Calculated properties

At the r2SCAN meta-GGA level, a Zn atom (bonded to 4 O; 3.50 Å from the defect) at an O vacancy (charge +2; the missing O was bonded to 4 Zn; nearest metals Zn at 2.1 Å, Zn at 2.6 Å, Zn at 2.8 Å, Zn at 2.9 Å and Ga at 3.5 Å) in amorphous oxide with a metal composition of In:Ga:Zn = 1:3:6 (remark: not checked against measurements; a learned potential made the glass; without the cell's charged background, about 0.2 eV higher per unit of positive charge; with the core hole its sign may differ) shows a Zn 1s binding energy shift without final-state effects, relative to the Zn average in the defect-free film of 0.10 eV and a Zn 1s binding energy shift without final-state effects, relative to the same atom in the absence of the defect of 0.53 eV.
At the r2SCAN meta-GGA level, a Zn atom (bonded to 4 O; 3.40 Å from the defect) at interstitial H (charge -1; as H on metal; nearest metals Zn at 1.6 Å, Zn at 1.8 Å, Zn at 3.0 Å, Zn at 3.0 Å and Zn at 3.2 Å) in a-GaZnO (Ga:Zn = 1:5) (remark: not checked against measurements; a learned potential made the glass; usually not the lowest form at this charge; without the cell's charged background, about 0.2 eV higher per unit of positive charge; with the core hole its sign may differ) shows a Zn 1s binding energy shift without final-state effects, relative to the Zn average in the defect-free film of 0.47 eV and a Zn 1s binding energy shift without final-state effects, relative to the same atom in the absence of the defect of 0.13 eV.
According to r2SCAN meta-GGA, a Zn atom (bonded to 4 O; 2.93 Å from the defect) at interstitial H (charge +1; as a hydroxyl; nearest metals Zn at 2.4 Å, Zn at 2.4 Å, Zn at 2.5 Å, Zn at 2.6 Å and In at 2.8 Å) in a-InZnO (In:Zn = 1:2) (remark: not checked against measurements; a learned potential made the glass; without the cell's charged background, about 0.2 eV higher per unit of positive charge; with the core hole its sign may differ) has a Zn 1s binding energy shift without final-state effects, relative to the Zn average in the defect-free film of 0.27 eV and a Zn 1s binding energy shift without final-state effects, relative to the same atom in the absence of the defect of 0.02 eV.